compound & space group & system & method & result \\
\hline
TiTaW$_2$ (010) surface & Imm2, orthorhombic & 6.8 Å film & r2SCAN & electronic density of states near the Fermi level (within about 0.2 eV) 1.087 states/eV per atom \\
SrLaPd$_2$As$_2$ & P$\bar{3}$m1, trigonal & - & PBEsol & electronic density of states near the Fermi level (within about 0.2 eV) 0.268 states/eV per atom; Voigt–Reuss–Hill shear modulus 34.77 GPa; isotropic Young's modulus in the Voigt–Reuss–Hill (VRH) scheme 91.74 GPa; second-order elastic constant C$_{11}$ 163.8 GPa; second-order elastic constant C$_{12}$ 102.9 GPa; second-order elastic constant C$_{13}$ 41.37 GPa \\
Sr$_6$PtBi$_2$ (10$\bar{1}$0) surface & P$\bar{6}$2m, hexagonal & 7.6 Å film & optPBE-vdW & electronic density of states near the Fermi level (within about 0.2 eV) 0.669 states/eV per atom \\
HfZr$_2$TiN$_4$ (110) surface & P4mm, tetragonal & 9.0 Å film & r²SCAN+SOC & electronic density of states near the Fermi level (within about 0.2 eV) 0.406 states/eV per atom \\